Relaxed structures from a DFT study of Al on Si's site at the C core of the 90° Shockley partial in SiC (F-43m)

They can include metastable forms and reference structures, such as a clean host or a free molecule. Learned potentials proposed many of the starting structures, and made any amorphous part.

The defect in the dipole's cell (AlC288Si287, charge +1), relaxed in r2SCAN:
576
Lattice="15.0888 -15.1411 0.0158 16.9147 15.1411 -0.0209 0 0 12.3218" pbc="T T T"
Si 17.455 -12.28 0.011
C 12.054 -10.415 0.011
Si 13.833 -9.78 0.01
C 8.442 -7.877 0.013
C 13.823 -7.882 0.007
Si 15.606 -7.255 0.005
C 15.643 -5.363 0.004
C 20.925 -5.384 0.004
Si 22.698 -4.787 0.019
Si 6.603 -4.704 0.011
C 22.744 -2.909 0.017
C 27.85 -2.924 0.002
C 6.53 -2.806 0.006
C 12.188 -2.822 0.002
Si 2.882 -2.204 0.008
Si 14.031 -2.201 0.002
C 2.64 -0.312 0.02
C 14.281 -0.314 0.003
Si 6.045 0.373 0.026
C 16.273 2.211 -0.004
C 27.268 2.162 0.003
Si 29.04 2.825 -0.003
Si 12.826 2.904 -0.003
C 18.153 4.732 -0.002
C 23.549 4.682 0.025
C 12.865 4.764 0.003
Si 25.351 5.333 0.002
Si 14.632 5.38 0
Si 19.952 5.351 0.003
C 9.341 7.243 -0.004
C 14.637 7.255 0.003
C 19.968 7.251 0.001
Si 11.107 7.857 0.017
Si 16.404 7.887 -0.003
Si 21.758 7.881 0.006
C 11.083 9.715 0.043
C 16.369 9.771 -0.008
C 21.735 9.788 -0.004
Si 12.831 10.357 0.002
Si 18.131 10.405 -0.009
C 18.041 12.297 -0.018
Si 14.471 12.905 -0.016
Si 10.93 0.506 0.113
Si 23.55 2.752 0.063
Si 24.511 -2.328 0.157
C 25.021 -0.515 0.561
C 26.523 -0.517 1.238
Si 8.791 0.516 1.192
C 13.052 -12.938 1.549
C 14.74 -10.406 1.549
C 20.032 -10.367 1.531
Si 16.503 -9.77 1.547
C 11.131 -7.882 1.547
C 16.492 -7.884 1.545
C 21.777 -7.882 1.538
Si 12.929 -7.254 1.548
Si 23.548 -7.289 1.548
Si 18.261 -7.249 1.543
C 12.966 -5.35 1.547
C 18.292 -5.369 1.542
C 7.551 -5.298 1.547
Si 20.067 -4.752 1.544
Si 9.367 -4.67 1.512
Si 14.772 -4.731 1.545
C 20.147 -2.87 1.537
C 14.875 -2.836 1.546
C 9.406 -2.732 1.457
Si 21.925 -2.272 1.55
Si 26.955 -2.312 1.541
Si 11.327 -2.162 1.527
Si 16.696 -2.205 1.537
C 22.166 -0.384 1.487
C 16.929 -0.319 1.523
Si 18.761 0.31 1.495
Si 30.181 0.304 1.522
C 3.262 2.229 1.533
C 13.641 2.223 1.538
C 18.958 2.198 1.525
C 8.447 2.32 1.471
Si 20.798 2.801 1.531
Si 4.978 2.912 1.515
Si 15.427 2.854 1.537
Si 10.203 2.954 1.529
C 15.494 4.737 1.54
C 20.847 4.707 1.54
C 26.239 4.683 1.53
C 10.219 4.796 1.538
Si 6.696 5.408 1.509
Si 11.991 5.387 1.543
Si 17.277 5.368 1.538
C 17.292 7.258 1.538
C 22.669 7.25 1.548
Si 13.75 7.878 1.545
Si 19.073 7.887 1.539
C 13.717 9.75 1.546
C 19.045 9.785 1.534
Si 15.468 10.394 1.533
Si 20.823 10.423 1.534
C 15.382 12.272 1.518
Si 17.116 12.927 1.52
C 16.918 14.818 1.506
Si 14.807 -12.296 1.552
Si 11.13 -9.804 1.554
Si 7.546 -7.237 1.558
C 23.542 -5.447 1.555
Si 25.293 -4.832 1.62
C 3.831 -2.817 1.554
Si 5.611 -2.157 1.567
C 5.338 -0.264 1.609
C 11.722 -0.295 1.585
Si 3.471 0.348 1.56
Si 13.493 0.339 1.553
Si 26.278 2.736 1.564
Si 22.658 5.322 1.566
C 11.99 7.244 1.554
C 25.256 -2.997 1.705
C 24.386 2.106 1.651
Si 23.928 0.227 1.855
C 9.087 -0.277 2.924
Al 27.4 0.265 2.932
Si 8.592 -2.118 3.031
C 29.377 -0.367 3.023
Si 21.342 0.267 3.015
Si 7.58 2.958 3.02
C 7.581 4.803 3.045
C 15.717 -12.928 3.089
Si 17.459 -12.282 3.091
C 12.06 -10.408 3.09
C 17.396 -10.401 3.086
Si 13.833 -9.778 3.088
Si 19.147 -9.756 3.081
C 8.442 -7.88 3.096
C 13.827 -7.881 3.086
C 19.133 -7.888 3.082
Si 15.608 -7.254 3.085
Si 20.896 -7.27 3.08
Si 10.237 -7.234 3.085
C 15.646 -5.364 3.084
C 20.904 -5.416 3.083
C 10.257 -5.301 3.073
Si 22.672 -4.842 3.089
Si 12.08 -4.707 3.086
Si 17.432 -4.735 3.082
Si 6.653 -4.649 3.093
C 22.677 -3.019 3.086
C 27.853 -2.888 3.095
C 12.159 -2.803 3.094
C 17.532 -2.847 3.079
C 6.65 -2.672 3.091
Si 2.871 -2.205 3.088
Si 14.022 -2.195 3.088
Si 19.326 -2.224 3.075
C 2.639 -0.311 3.087
C 14.281 -0.309 3.103
C 19.541 -0.336 3.054
Si 0.822 0.322 3.072
Si 16.102 0.326 3.079
Si 10.866 0.36 3.099
C 11.014 2.242 3.062
C 16.28 2.211 3.075
C 21.657 2.155 3.093
C 5.827 2.346 3.066
C 27.234 2.251 3.071
Si 18.088 2.841 3.07
Si 29.014 2.824 3.064
Si 12.793 2.863 3.075
C 12.846 4.738 3.082
C 18.159 4.734 3.076
C 23.547 4.679 3.126
Si 25.355 5.328 3.086
Si 9.345 5.408 3.074
Si 14.621 5.367 3.08
Si 19.959 5.355 3.08
C 14.631 7.245 3.083
C 9.34 7.254 3.081
C 19.979 7.262 3.078
Si 11.111 7.855 3.099
Si 16.399 7.883 3.079
Si 21.773 7.898 3.084
C 11.094 9.703 3.125
C 16.365 9.768 3.075
C 21.765 9.827 3.075
Si 12.83 10.374 3.089
Si 18.127 10.403 3.072
C 18.034 12.294 3.064
Si 14.484 12.921 3.055
Si 5.994 0.505 3.189
Si 23.541 2.749 3.185
Si 24.362 -2.345 3.263
C 23.847 -0.513 3.729
Si 8.125 0.522 4.278
C 22.305 -0.502 4.4
C 13.04 -12.94 4.623
Si 14.801 -12.301 4.627
C 14.736 -10.408 4.628
C 20.032 -10.364 4.629
Si 11.148 -9.78 4.629
Si 16.501 -9.772 4.627
C 11.141 -7.868 4.625
C 16.49 -7.886 4.626
C 21.779 -7.879 4.621
Si 18.259 -7.253 4.622
Si 23.549 -7.278 4.636
Si 7.545 -7.238 4.637
Si 12.935 -7.249 4.625
C 18.288 -5.376 4.623
C 23.546 -5.428 4.642
C 7.55 -5.301 4.633
C 12.971 -5.349 4.622
Si 20.062 -4.765 4.621
Si 9.364 -4.672 4.626
Si 14.775 -4.731 4.623
C 20.135 -2.893 4.618
C 3.817 -2.831 4.623
C 14.88 -2.839 4.622
C 9.401 -2.734 4.625
Si 21.91 -2.328 4.607
Si 26.962 -2.251 4.633
Si 5.586 -2.161 4.627
Si 16.696 -2.206 4.619
C 26.721 -0.403 4.605
C 16.927 -0.319 4.617
Si 3.423 0.345 4.638
Si 13.442 0.345 4.643
Si 18.739 0.315 4.599
Si 30.161 0.301 4.564
C 3.258 2.231 4.619
C 13.632 2.223 4.619
C 18.945 2.204 4.614
C 8.438 2.322 4.557
Si 20.778 2.817 4.617
Si 26.347 2.818 4.626
Si 4.978 2.916 4.622
Si 10.197 2.914 4.597
Si 15.425 2.851 4.615
C 15.493 4.735 4.619
C 20.839 4.718 4.625
C 26.275 4.728 4.63
C 10.216 4.771 4.609
Si 22.651 5.335 4.647
Si 6.698 5.408 4.596
Si 11.986 5.378 4.623
Si 17.277 5.365 4.617
C 11.988 7.238 4.635
C 17.292 7.254 4.618
C 22.666 7.257 4.629
Si 13.75 7.874 4.623
Si 19.073 7.883 4.618
C 13.719 9.745 4.623
C 19.042 9.779 4.612
Si 15.467 10.395 4.615
Si 20.819 10.415 4.613
C 15.381 12.276 4.605
Si 17.116 12.929 4.603
C 16.915 14.821 4.594
Si 25.305 -4.82 4.68
C 25.28 -2.976 4.736
Si 11.294 -2.162 4.651
C 5.198 -0.287 4.675
C 11.572 -0.272 4.69
C 24.562 2.14 4.741
Si 25.006 0.249 4.957
C 7.825 -0.287 5.993
Si 21.514 0.259 6.042
Si 8.325 -2.152 6.104
Si 19.337 -2.221 6.149
C 19.627 -0.339 6.098
C 29.371 -0.342 6.129
Si 27.562 0.256 6.08
C 21.688 2.157 6.134
C 5.874 2.258 6.146
Si 7.584 2.945 6.107
C 7.579 4.792 6.13
Si 9.346 5.395 6.148
C 18.041 12.296 6.147
Si 14.474 12.907 6.141
C 15.714 -12.926 6.17
Si 17.456 -12.28 6.171
C 12.055 -10.415 6.171
C 17.397 -10.396 6.168
Si 13.833 -9.78 6.169
Si 19.146 -9.739 6.162
C 8.442 -7.876 6.18
C 13.824 -7.882 6.167
C 19.139 -7.869 6.163
Si 15.607 -7.254 6.166
Si 20.907 -7.25 6.161
Si 10.24 -7.244 6.165
C 15.644 -5.363 6.165
C 20.929 -5.381 6.165
C 10.271 -5.326 6.154
Si 22.703 -4.783 6.18
Si 6.603 -4.704 6.172
Si 12.089 -4.719 6.163
Si 17.432 -4.734 6.162
C 22.754 -2.901 6.182
C 27.85 -2.919 6.168
C 6.529 -2.805 6.167
C 12.188 -2.822 6.163
C 17.535 -2.845 6.159
Si 2.882 -2.203 6.171
Si 14.031 -2.201 6.163
C 2.64 -0.311 6.187
C 14.281 -0.314 6.164
Si 0.817 0.325 6.162
Si 16.091 0.325 6.151
Si 6.045 0.373 6.185
C 16.273 2.211 6.156
C 27.268 2.16 6.167
C 11.063 2.343 6.153
Si 18.081 2.843 6.152
Si 23.55 2.752 6.221
Si 29.041 2.824 6.152
Si 12.826 2.904 6.158
C 18.153 4.732 6.159
C 23.549 4.683 6.188
C 12.865 4.764 6.163
Si 25.351 5.334 6.166
Si 14.632 5.381 6.16
Si 19.952 5.352 6.163
C 9.341 7.243 6.157
C 14.637 7.255 6.163
C 19.968 7.251 6.161
Si 11.107 7.857 6.178
Si 16.404 7.887 6.159
Si 21.758 7.882 6.166
C 11.084 9.715 6.205
C 16.369 9.771 6.156
C 21.734 9.788 6.156
Si 12.831 10.36 6.164
Si 18.131 10.405 6.153
Si 24.527 -2.32 6.328
Si 10.929 0.506 6.275
C 25.05 -0.501 6.784
Si 8.791 0.517 7.351
C 26.588 -0.49 7.492
C 9.405 -2.732 7.618
C 22.162 -0.382 7.644
C 8.447 2.32 7.631
C 13.056 -12.936 7.708
Si 14.812 -12.295 7.71
C 14.739 -10.406 7.709
C 20.032 -10.366 7.692
Si 11.13 -9.808 7.712
Si 16.503 -9.769 7.707
C 11.13 -7.886 7.708
C 16.492 -7.884 7.705
C 21.777 -7.881 7.699
Si 12.929 -7.256 7.708
Si 23.548 -7.288 7.709
Si 7.545 -7.236 7.72
Si 18.261 -7.249 7.704
C 12.965 -5.352 7.708
C 18.292 -5.369 7.703
C 23.544 -5.445 7.717
C 7.55 -5.298 7.709
Si 20.068 -4.752 7.704
Si 9.366 -4.67 7.673
Si 14.771 -4.732 7.706
C 20.147 -2.87 7.698
C 3.831 -2.817 7.716
C 14.875 -2.837 7.707
Si 21.924 -2.271 7.71
Si 26.968 -2.326 7.714
Si 5.611 -2.157 7.728
Si 11.327 -2.162 7.688
Si 16.695 -2.206 7.698
C 11.722 -0.295 7.747
C 16.929 -0.319 7.684
Si 3.473 0.349 7.723
Si 13.493 0.339 7.714
Si 18.76 0.311 7.655
Si 30.175 0.311 7.67
C 3.264 2.23 7.694
C 13.641 2.223 7.699
C 18.957 2.198 7.686
Si 26.271 2.725 7.708
Si 20.797 2.802 7.691
Si 4.979 2.912 7.675
Si 15.427 2.854 7.698
Si 10.203 2.954 7.689
C 15.494 4.737 7.7
C 20.846 4.708 7.702
C 26.243 4.669 7.7
C 10.219 4.796 7.699
Si 22.656 5.324 7.726
Si 6.696 5.409 7.67
Si 11.992 5.386 7.704
Si 17.277 5.368 7.699
C 11.99 7.243 7.715
C 17.292 7.257 7.7
C 22.668 7.251 7.709
Si 13.751 7.876 7.706
Si 19.073 7.887 7.7
C 13.718 9.748 7.707
C 19.045 9.784 7.696
Si 15.466 10.395 7.696
Si 20.823 10.423 7.696
C 15.378 12.28 7.685
Si 17.114 12.927 7.683
C 16.904 14.819 7.678
Si 25.296 -4.836 7.782
C 5.34 -0.264 7.77
C 24.382 2.108 7.816
C 25.266 -2.998 7.872
Si 23.913 0.231 8.031
C 9.084 -0.277 9.086
Si 27.396 0.265 9.117
C 12.051 -10.422 9.25
C 17.396 -10.401 9.247
Si 13.831 -9.784 9.248
Si 19.147 -9.756 9.242
C 13.823 -7.887 9.247
C 19.133 -7.888 9.243
Si 15.606 -7.257 9.245
Si 20.896 -7.27 9.241
Si 10.236 -7.237 9.246
C 15.644 -5.366 9.244
C 20.904 -5.416 9.244
C 10.256 -5.303 9.234
Si 22.671 -4.843 9.25
Si 12.08 -4.709 9.247
Si 17.431 -4.736 9.242
C 22.675 -3.02 9.245
C 17.531 -2.848 9.239
Si 2.871 -2.205 9.249
Si 14.021 -2.196 9.249
Si 19.324 -2.224 9.235
Si 8.591 -2.119 9.192
C 2.637 -0.31 9.249
C 19.539 -0.336 9.214
C 29.285 -0.337 9.172
Si 0.821 0.325 9.233
Si 16.102 0.326 9.24
Si 21.337 0.267 9.176
C 11.013 2.242 9.223
C 16.28 2.211 9.236
C 27.245 2.165 9.224
C 5.829 2.345 9.227
Si 18.088 2.84 9.231
Si 29.031 2.816 9.221
Si 12.793 2.863 9.236
Si 7.581 2.958 9.18
C 12.846 4.737 9.243
C 18.158 4.733 9.237
C 7.581 4.802 9.206
Si 25.353 5.324 9.247
Si 9.345 5.407 9.234
Si 14.622 5.366 9.24
Si 19.958 5.354 9.241
C 14.631 7.244 9.243
C 9.339 7.253 9.241
C 19.978 7.262 9.239
Si 16.399 7.882 9.24
Si 21.773 7.898 9.245
C 16.365 9.769 9.236
C 21.765 9.826 9.236
Si 18.127 10.403 9.233
C 18.033 12.294 9.225
Si 14.467 12.916 9.216
C 15.718 -12.926 9.25
Si 17.461 -12.281 9.252
C 8.442 -7.884 9.257
Si 6.653 -4.649 9.254
C 27.852 -2.905 9.261
C 12.159 -2.804 9.255
C 6.65 -2.673 9.252
C 14.281 -0.309 9.264
Si 10.866 0.36 9.26
Si 5.993 0.506 9.347
C 21.655 2.155 9.254
Si 23.535 2.756 9.344
C 23.545 4.682 9.288
Si 11.11 7.851 9.26
C 11.094 9.698 9.287
Si 12.83 10.361 9.253
Si 24.358 -2.346 9.42
C 23.834 -0.513 9.877
Si 8.128 0.522 10.443
C 22.299 -0.505 10.561
C 26.73 -0.379 10.693
Si 30.145 0.308 10.737
C 8.438 2.322 10.718
C 16.895 14.822 10.744
C 13.04 -12.939 10.784
Si 14.805 -12.3 10.789
C 14.735 -10.409 10.789
C 20.032 -10.364 10.79
Si 11.148 -9.785 10.792
Si 16.5 -9.773 10.788
C 11.14 -7.873 10.785
C 16.488 -7.887 10.786
C 21.779 -7.879 10.782
Si 12.934 -7.251 10.786
Si 18.257 -7.254 10.783
Si 23.549 -7.279 10.797
Si 7.544 -7.237 10.797
C 12.97 -5.351 10.783
C 18.286 -5.377 10.783
C 23.545 -5.429 10.802
C 7.55 -5.301 10.793
Si 20.06 -4.766 10.782
Si 25.303 -4.823 10.84
Si 9.364 -4.672 10.786
Si 14.774 -4.732 10.784
C 20.131 -2.894 10.778
C 3.818 -2.831 10.783
C 14.879 -2.84 10.783
C 9.401 -2.735 10.786
Si 21.905 -2.331 10.767
Si 26.961 -2.268 10.791
Si 5.587 -2.162 10.787
Si 11.294 -2.162 10.811
Si 16.696 -2.206 10.78
C 5.202 -0.287 10.835
C 16.926 -0.319 10.778
Si 3.425 0.347 10.796
Si 13.443 0.345 10.804
Si 18.739 0.314 10.761
C 3.259 2.231 10.78
C 13.632 2.223 10.78
C 18.944 2.203 10.775
Si 20.777 2.816 10.78
Si 26.34 2.804 10.799
Si 4.979 2.916 10.783
Si 10.197 2.915 10.758
Si 15.425 2.85 10.776
C 15.492 4.735 10.78
C 20.839 4.718 10.786
C 26.278 4.712 10.781
C 10.215 4.771 10.77
Si 22.649 5.336 10.809
Si 6.698 5.408 10.757
Si 11.987 5.377 10.785
Si 17.277 5.365 10.778
C 11.989 7.236 10.797
C 17.292 7.254 10.778
C 22.665 7.257 10.79
Si 13.751 7.869 10.785
Si 19.073 7.883 10.779
C 13.72 9.739 10.785
C 19.043 9.779 10.773
Si 15.465 10.396 10.775
Si 20.819 10.415 10.774
C 15.375 12.285 10.762
Si 17.113 12.929 10.762
C 25.278 -2.976 10.893
C 11.572 -0.272 10.851
C 24.556 2.14 10.896
Si 24.978 0.251 11.096
C 7.825 -0.288 12.157
Si 21.514 0.257 12.207
Si 27.547 0.259 12.241
C 15.713 -12.926 12.33
C 17.396 -10.397 12.328
Si 19.146 -9.74 12.323
C 19.138 -7.871 12.324
Si 20.906 -7.252 12.322
Si 10.24 -7.244 12.326
C 10.271 -5.326 12.314
Si 12.09 -4.719 12.324
Si 17.432 -4.734 12.323
C 17.535 -2.845 12.32
Si 8.325 -2.153 12.266
Si 19.336 -2.222 12.311
C 19.627 -0.34 12.26
C 29.359 -0.343 12.294
Si 0.816 0.326 12.316
Si 16.091 0.325 12.312
C 21.688 2.155 12.295
C 5.874 2.258 12.308
C 11.062 2.343 12.314
Si 18.081 2.842 12.314
Si 7.584 2.945 12.269
C 7.579 4.792 12.291
Si 9.345 5.395 12.309
